First-principles data

According to r2SCAN+DMFT at 600 K with a fixed double counting, Zr₂FeSi₂ (P4/mbm, tetragonal) (double counting: fixed, bands: r2scan, kelvin: 600) has a magnetic ions' share of the states at the poorer edge of the gap by DMFT, taken as 0 if there is no gap or a wide band sets it of 0.00 %.